Calculated properties

compound	system	theory	remark	I$_{IR}$ per cell (in-plane, x + y) [km/mol]
α-cristobalite SiO2(101) with 4.9 single silanols per nm²	band of the bend of OH bonded to Si (2 modes per cell) at the reacting site before the step Y-O-H* + HfCl4 → Y-O-HfCl3* + HCl (earlier: YCp3 binds at O-H and loses Cp as CpH, then H2O replaces the grafted group's Cp with OH, releasing CpH (twice)), 1.6 nm² cell	PBEsol	not checked against measurements; one OH had gained or lost an atom beforehand, which the equation doesn't show; rough, from few k-points	140